DFT results

A neutral Cu-site vacancy in cubic Cu$_{7}$Mn (Fm$\bar{3}$m) (site 24d at 0 0.25 0.25, Cu-rich) was studied in r2SCAN meta-GGA, where its energy of formation equals 1.13 eV. A neutral Rh vacancy in RhSn (P213) (Rh-rich) was studied in r2SCAN meta-GGA, where its energy of formation equals 0.95 eV. A neutral O-site vacancy in orthorhombic MgNb$_{2}$O$_{6}$ (magnesium niobate) (Pbcn) (site 8d at 0.1 0.39 0.07, O-rich) was studied in r2SCAN meta-GGA, where its energy of formation equals 6.03 eV. A neutral C-site vacancy in trigonal CGa$_{6}$Ti$_{10}$ (P$\bar{3}$1m) (C-rich) was studied in r2SCAN meta-GGA, where its energy of formation equals 2.45 eV. A neutral Pd-site vacancy in tetragonal Pd$_{2}$Ti (I4/mmm) (Pd-rich) was studied in r2SCAN meta-GGA, where its energy of formation equals 1.69 eV. Within r2SCAN meta-GGA, a neutral Y vacancy in YAgSi (P-62m) (Y-rich) is found to have an energy of formation of 4.09 eV. Within r2SCAN meta-GGA, a neutral N vacancy in Ca2PO3N (Pnma) (N-rich) is found to have an energy of formation of 4.07 eV. Within r2SCAN meta-GGA, a neutral Ti-site vacancy in cubic NiSbTi (F$\bar{4}$3m) (Ti-rich) is found to have an energy of formation of -0.51 eV. A neutral Al-site vacancy in orthorhombic AlHf$_{3}$N (Cmcm) (Al-rich) was studied in r2SCAN meta-GGA, where its energy of formation equals 3.05 eV. A neutral Ca vacancy in CaMn2As2 (P-3m1) (Ca-rich) was studied in r2SCAN meta-GGA, where its energy of formation equals 3.47 eV. A neutral Sb-site vacancy in cubic ordered In$_{0.25}$Ga$_{0.75}$Sb (P$\bar{4}$3m) (Sb-rich) was studied in r²SCAN+rVV10, where its energy of formation equals 2.69 eV. A neutral Fe vacancy in FeCuSb (P4/nmm) (Fe-rich) was studied in r2SCAN meta-GGA, where its energy of formation equals 0.57 eV. Within r2SCAN meta-GGA, a neutral Zn-site vacancy in tetragonal Hf$_{2}$Zn (I4/mmm) (Zn-rich) is found to have an energy of formation of 1.66 eV. A neutral O vacancy in perovskite YTiO3 (Pnma) (site 8d at 0.19 0.56 0.69, O-rich) was studied in r²SCAN+U, where its energy of formation equals 6.73 eV. A neutral Ga-site vacancy in hexagonal Ga$_{2}$La (P6/mmm) (Ga-rich) was studied in r2SCAN meta-GGA, where its energy of formation equals 2.32 eV. A neutral O-site vacancy in monoclinic Cu$_{2}$Nb$_{8}$O$_{21}$ (C2/m) (site 8j at 0.23 0.32 0.89, O-rich) was studied in r2SCAN meta-GGA, where its energy of formation equals 4.43 eV.